[r²SCANh] hexagonal Fr2RbSb (space group P63/mmc), bismuth substituting for antimony (Bi_{Sb}), 1 in every 8 substituted: calculated largest Eg near the Fermi energy = 0.424 eV, calculated occupied-unoccupied gap = 0.424 eV
[DFT-PBEsol] monoclinic Ga6Al2NP7 (space group Pm), neutral hydrogen in an interstitial position (H_{i}), 32-atom cell, chemical potentials of the pure elements (remark: doubtful): formation enthalpy = 0.06 eV
[DFT-HSE06] (11-20)-oriented rhombohedral TiV2C2 surface (space group R-3m), 10.3-Å-thick slab (remark: doubtful: it includes the strain energy of another functional's geometry): surface energy per unit area = 3.59 J/m2
[DFT (LDA)] orthorhombic Ti5C4O (space group Immm) (remark: doubtful: it includes the strain energy of another functional's geometry): E_form = -1.39 eV atom⁻¹
[MS-PBEl] (010)-oriented orthorhombic Sc3As2S surface (space group Immm), 5.3-Å-thick slab: mean density of states in a window of roughly ±0.2 eV centred on EF = 0.357 states/eV per atom
[r²SCAN+rVV10] monoclinic Sc3Pd2Zn7 (space group C2/m), cadmium substituting for palladium (Cd_{Pd}), 1 in every 6 substituted (remark: doubtful: it includes the strain energy of another functional's geometry): substitutional energy = 0.86 eV
[DFT-r2SCAN] triclinic RbMnO2 (space group P-1), neutral oxygen vacancy (V_{O}) (site 4 of 6), 24-atom supercell (remark: not the ground state; doubtful: the run may have ended in a false, metastable or unconverged electronic or spin state): calculated largest Eg near the Fermi energy = 0.834 eV, calculated occupied-unoccupied gap = 0.834 eV
[DFT-r2SCAN] monoclinic TiAu4 (space group C2/m), chromium substituting for titanium (Cr_{Ti}), 1 in every 6 substituted: unit-cell edge length a = 9.217 Å, unit-cell parameter b = 3.993 Å, c lattice constant = 6.525 Å, avg. dopant–NN distance (12 neighbors) = 2.883 Å, ΔV/V (per-atom volumes) = 0.090 %